Computed values

With DFT (PBEsol), we obtain for WTaTi (P3m1, no. 156) an E_form of 0.0 eV per atom.

Calculations on InCdZn6Ca8 (Cmmm, no. 65) with N12 (remark: doubtful: it includes the strain energy of another functional's geometry) yield an E_form of -0.2 eV per atom.

With hybrid DFT (HSE06), we obtain for BiBa4Li4Sb3 (I4mm, no. 107) an E_form of -1.1 eV per atom.

Calculations on Pt2YLa (Amm2, no. 38) with r2SCAN+D3(BJ)-ATM yield an E_form of -1.3 eV per atom.

With r2SCAN+D3(BJ)-ATM, we obtain for TaInBaO5 (C2/c, no. 15) an E_form of -2.8 eV per atom.

Calculations on Zn3AuMg4 (R-3m, no. 166) with DFT (r2SCAN) yield an E_form of -0.2 eV per atom.

With MACE-MPA-0 (machine-learned potential), we obtain for PdBaGe2 (R-3m, no. 166) an E_form of -0.6 eV per atom.

With PET-MAD-S 1.6 (machine-learned potential), we obtain for Ir4Ta4Sr3Ba (I4mm, no. 107) an E_form of -0.4 eV per atom.